Computed values

Q: What does r2SCAN on r2SCAN+rVV10 geometries give for a surface N atom (bonded to Si, and to Mo of the adsorbate; accepting an H bond from N; level with the adsorbate-free surface's top heavy atom) beside the adsorbed product of the step N-MoF5* + NH3 → N-MoF4(NH2)* + HF (earlier: MoF6 binds at N-H and loses F as HF) on β-Si₃N₄(0001) slab terminated by 6.0 NH₂ and 6.0 NH per square nanometer of surface (surface coverage 0.67 nm⁻²) (remark: the product may have lower forms; less sure, as electrons probably drifted into a level that the hole pulls down)?
A: The Bader charge on N in the core-hole state, including the charge of the hole is -1.24 e.